Task: estimate the TM result for the Ba-Au-In compound BaAu3In3 (Pmmn) (remark: doubtful: it includes the strain energy of another functional's geometry).
Answer: formation energy -0.45 eV per atom